First-principles data

formula & space group & system & functional & remark & electron effective mass [m_e] \\
\hline
MoW3Te8 & Imm2 & -2.25% uniaxial strain along [001] & rev-vdW-DF2 & doubtful & 0.43 \\
ordered Ba$_{0.5}$Sr$_{0.5}$TiO$_3$ & Amm2 & ε$_{biax}$ = +3% in the (001) plane & DFT (PBE) & - & 0.64 \\
ZrSi$_7$C$_8$ & P3m1 & - & GFN1-xTB (tight binding) & - & 2.46 \\
In$_4$Ga$_3$P$_6$As & Cm & - & r2SCAN+D3(BJ) & - & 0.09 \\
CsSr$_2$AsI$_2$ & P$\bar{6}$m2 & - & rSCAN & - & 0.33 \\
ScAl$_3$O$_6$ & P$\bar{3}$m1 & - & DFT (PBEsol) & doubtful & 1.93 \\
InAl3N4 & P3m1 & at 4 GPa & DFT (PBEsol) & - & 0.27 \\
InCu$_7$O$_4$ & C2/m & - & PBE+D4 & - & 0.21 \\
Hf3ZrO8 & P-42m & -1% uniaxial strain along [001] & DFT-LDA & - & 0.79 \\
Sr$_2$ZrSnO$_6$ & P4/m & ε$_{biax}$ = -0.5% in the (110) plane & DFT (PBEsol) & - & 0.45 \\
ZrGeSi$_2$O$_8$ & P3m1 & - & r2SCAN meta-GGA & - & 0.71 \\
CdInGaO$_4$ & Imma & - & DFT-LDA & - & 0.14 \\
MgS & Fm$\bar{3}$m & fixed MgSe cell & PW91 & - & 0.33 \\
Hf$_3$Si$_3$N$_8$ & P$\bar{6}$ & - & DFT (PBEsol) & - & 0.43 \\
ordered ZrS$_{1.25}$Se$_{0.75}$ & - & two-dimensional structure & DFT (PBEsol) & doubtful & 0.41 \\
ordered Sc$_{0.75}$In$_{0.25}$N & R$\bar{3}$m & - & DFT (PBEsol) & - & 0.41 \\